First-principles data

Compound & System & Theory & Remark & O 1s XPS binding energy shift vs. the mean over O atoms in the defect-free film [eV] \\
\hline
amorphous InGaZnO4 & O atom (neighbours Ga at 1.88 Å (which has 4 O), Zn at 2.04 Å (4 O), Zn at 2.04 Å (5 O), In at 2.14 Å (5 O)), melt-quench model no. 6, without defects & r2SCAN ΔSCF & not checked against measurements; a learned potential made the glass & 0.68 \\